First-principles data

We ran r2SCAN+rVV10 on MnSb₂S₄ (C2/m) and found that its electrons per atom (filled shells, Mn 3d) is 5.3, its band centre from the valence band top (filled shells, Mn 3d) is -2.84 eV, its electrons per atom (filled shells, Sb 5s) is 1.9, its band centre from the valence band top (filled shells, Sb 5s) is -8.68 eV, its electrons per atom (filled shells, Sb 5p) is 2.4 and its electrons per atom (filled shells, S 3p) is 4.7.